First-principles data

- bare W(110), reaction Mo(PhEt)2 → C16H19Mo* + H* (by C-H scission; Mo(PhEt)2 = bis(ethylbenzene)molybdenum) at a full inhibitor layer of butanal (bound by butanal → C4H7O* + ½ H2; 4.0 per nm²), less one molecule per cell,, 1.48 nm² cell, gas at 10 Pa: transition-state theory on optB88-vdW//r2SCAN+rVV10 (remark: not checked against measurements; with estimated vibrations) activation energy of the reaction from the adsorbed state, from the local Arrhenius slope at 250 °C 0.38 eV, log10 of the surface reaction rate constant relative to the adsorbed state, k in s⁻¹, T = 250 °C 7.9, base-10 logarithm of the reverse rate coefficient in s⁻¹ at 250 °C 4.8, log10 of the reaction probability at 250 °C -0.1
- the third transition state in the aqueous cleavage of the Si-Si bond of SiH2(SiH3)-SiH3 (a cluster model of silicon) by OH⁻ with N(CH3)4⁺, 3 further explicit waters, etchant at 1 mol/L, its parts already together, associative path; at this point: H transfer: B3LYP-D4/C-PCM Si-Si bond distance (bond to the leaving group) 4.073 angstrom, absolute value of the imaginary frequency 812 cm-1